DFT results

| compound | symmetry | system | observed | theory | remark | result |
|---|---|---|---|---|---|---|
| YS2 | C2/m | - | - | DFT (LDA) | doubtful: it includes the strain energy of another functional's geometry | formation energy -1.96 eV atom⁻¹ |
| La2TiIr4P3 | P-4m2 | neutral Ti-on-Ir antisite (site 3 of 3), 30-atom cell, from the pure elements | - | SG4 | doubtful: it includes the strain energy of another functional's geometry | E_f 2.50 eV |
| GaCr4Nb | F-43m | neutral vacant Nb site, 24-atom cell | - | BLYP+SOC | - | average DOS within approximately ±0.4 eV of the Fermi level 0.901 states/eV per atom |
| CoLaPO | P4/nmm | (100)-oriented surface, 9.7 Å film | - | vdW-DF-C09 | doubtful: it includes the strain energy of another functional's geometry | specific surface energy 1.41 J/m^2 |
| Pd4CuGaAs | P4/mmm | neutral Ga vacancy, 28-atom cell | - | DFT-PBEsol | - | average DOS within approximately ±0.4 eV of the Fermi level 0.270 states/eV per atom |
| Co2TiSc | Fm-3m | (110)-oriented surface, 6.4 Å film | - | DFT (r2SCAN) | doubtful: it includes the strain energy of another functional's geometry | specific surface energy 2.10 J/m^2 |
| Fe2MnScC | P4/mmm | neutral Sc-on-Fe antisite defect, 40-atom cell | - | DFT (r2SCAN) | - | average DOS within approximately ±0.4 eV of the Fermi level 0.399 states/eV per atom; total magnetic moment per cell 0.005 μB; maximum site-projected spin moment 2.519 μB |
| ordered In0.875Ga0.125Se0.625S0.375 | Pm | 2D sheet, 1 layer | - | PBEsol+D3(BJ) | - | directional harmonic mean hole mass ⟨1/mh*⟩⁻¹ 4.015 m₀ |
| PdNi3 | C2/m | (010) surface, 6.4 Å film | - | hybrid DFT (HSE06) | - | calculated bandgap energy 0.00 eV |
| GaV4C3 | P63/mmc | S-for-C substitution (site 1 of 2), 5.56% S | - | PBEsol+DMFT | - | largest paramagnetic-state d-shell local moment at long times 0.148 μB; largest equal-time local magnetic moment of any d shell 1.794 μB |
| BiSrK | P4/nmm | - | - | PET-OMAD-S (machine-learned potential) | - | second-order elastic constant C44 3.64 GPa; isotropic Poisson ratio (VRH) 0.316; longitudinal wave velocity of the polycrystalline aggregate 2.278 km/s; transverse elastic wave velocity in the polycrystal 1.181 km/s; θD^el 110.9 K |
| MnSeO4 | Pnma | - | ordered moment 4.95 μB (β, ZnSO4 type, for Mn, 5 K, neutron diffraction) | PBEsol+U | not the ground state | maximum site-projected spin moment 4.638 μB |
| SnSSe | F-43m | (001) surface, 10.6 Å film | - | WC | - | calculated minimum direct energy gap 0.493 eV |
| W2La3N6 | I4/mmm | - | - | r2SCAN+SOC | - | average DOS within approximately ±0.4 eV of the Fermi level 0.342 states/eV per atom |
| TiS2 | P63mc | 2D sheet, 2 layers | - | DFT (r2SCAN) | - | ionization energy 6.03 eV |
| InBiTe2 | R3m | (11-20) surface, 6.6 Å film | - | hybrid DFT (HSE06) | - | specific surface energy 0.28 J/m^2 |